r2SCAN gives the (111) face of VW3 [#225] (top layer a half-occupied layer of V, then W) a surface energy per unit area of 3.80 J/m^2.
r2SCAN gives the (001) face of vanadium(IV) oxide(B) (top layer O, then V) a surface energy per unit area of 0.64 J/m^2.
r2SCAN+rVV10 gives the (20-1) surface of Cs2GeSe3 [C2/m] (ending in Cs over Se) a surface energy per unit area of 0.33 J/m^2.
r2SCAN predicts that the (114) surface of KLi3PbO4 [P-1] (ending in KLi3PbO4 over KLi3PbO4) has a surface energy per unit area of 0.96 J/m^2.
r2SCAN gives the (10-1) surface of Ba2YCu5S6 [C2/m] (ending in Cu over 2 S) a surface energy per unit area of 0.45 J/m^2.
r2SCAN predicts that the (110) face of NaCl-type thulium mononitride (top layer a half-occupied layer of TmN, then TmN) has a surface energy per unit area of 1.96 J/m^2.
r2SCAN+U predicts that the (001) face of Ba3O9Ti4 [#5] (top layer Ti, then 3 O) has a surface energy per unit area of 0.89 J/m^2.
r2SCAN gives the (01-18) face of Ga3MnNi4 [#166] (top layer Ga3MnNi4, then Ga3MnNi4) a surface energy per unit area of 1.42 J/m^2.
r2SCAN predicts that the (10-10) face of Au2Th [#191] (top layer Au, then Th) has a surface energy per unit area of 1.55 J/m^2.
r2SCAN+rVV10 predicts that the (11-20) face of SeTe2 [#160] (top layer a half-occupied layer of SeTe2, then SeTe2) has a surface energy per unit area of 0.44 J/m^2.
r2SCAN+rVV10 gives the (011) face of AgSrTe3Y [#63] (top layer Ag, then Te) a surface energy per unit area of 0.52 J/m^2.
r2SCAN predicts that the (010) surface of ScNbIr2Sb2 [Pmn21] (ending in ScSb over Ir) has a surface energy per unit area of 1.59 J/m^2.
r2SCAN predicts that the (510) face of Cu5Ga2Zn2 [#12] (top layer Ga, then Cu5Zn2) has a surface energy per unit area of 1.19 J/m^2.
r2SCAN gives the (201) face of Gd2Mo3O12 (gadolinium molybdate) [#113] (top layer O (out of 3 O), then O, O, Gd, 2 O (out of 3 O) and O) a surface energy per unit area of 0.46 J/m^2.
r2SCAN+rVV10 predicts that the (010) surface of SbSe2 [C2/m] (ending in SbSe2 over SbSe2) has a surface energy per unit area of 0.41 J/m^2.
r2SCAN predicts that the (101) surface of SrCuSeF [P4/nmm] (ending in Se over CuF) has a surface energy per unit area of 0.60 J/m^2.
r2SCAN predicts that the (110) face of Fe3Pt [#225] (top layer Fe3Pt, then Fe3Pt) has a surface energy per unit area of 2.12 J/m^2.
r2SCAN predicts that the (100) surface of CsSrF3 [Pm-3m] (ending in half a plane of CsF over SrF2) has a surface energy per unit area of 0.42 J/m^2.
r2SCAN predicts that the (221) face of Ni5Pt3 [#65] (top layer Ni5Pt3, then Ni5Pt3) has a surface energy per unit area of 1.78 J/m^2.
r2SCAN gives the (001) surface of Ba3Si4P6 [P21/m] (ending in 2 P over Ba) a surface energy per unit area of 0.65 J/m^2.
r2SCAN gives the (010) face of rhodium sesquioxide(II) (top layer O, then 2 O) a surface energy per unit area of 2.05 J/m^2.
r2SCAN gives the (001) surface of HfAu3 [Pmmn] (ending in 2 Au over HfAu) a surface energy per unit area of 1.39 J/m^2.
r2SCAN predicts that the (10-11) face of Mg2PtZn3 [#166] (top layer a half-occupied layer of Zn, then Mg) has a surface energy per unit area of 1.29 J/m^2.
r2SCAN gives the (0001) face of Ag2BaMgO8V2 [#147] (top layer a half-occupied layer of Ba, then O) a surface energy per unit area of 0.65 J/m^2.
r2SCAN gives the (001) face of Ag2Ca [#74] (top layer 2 Ag, then Ca) a surface energy per unit area of 0.91 J/m^2.
r2SCAN gives the (001) face of AsErTe [#62] (top layer Er, then Te) a surface energy per unit area of 0.86 J/m^2.
r2SCAN predicts that the (210) face of BiGdO4 [#14] (top layer 2 O (out of 3 O), then O, O, O, O (out of 3 O) and O) has a surface energy per unit area of 0.98 J/m^2.
r2SCAN predicts that the (001) surface of Sc2S3 [Fddd] (ending in ScS2 over Sc2S2) has a surface energy per unit area of 0.60 J/m^2.
r2SCAN predicts that the (021) surface of CuBSe2 [C2/m] (ending in B over Se) has a surface energy per unit area of 0.27 J/m^2.
r2SCAN+rVV10 gives the (001) face of BaBiPd2Sn [#11] (top layer a half-occupied layer of Bi, then Pd) a surface energy per unit area of 1.04 J/m^2.
r2SCAN gives the (100) face of AlFe3Si2 [#123] (top layer a half-occupied layer of AlSi2, then 3 Fe) a surface energy per unit area of 3.12 J/m^2.
r2SCAN gives the (111) surface of BaNiS2 [P4/nmm] (ending in Ni over Ba) a surface energy per unit area of 0.47 J/m^2.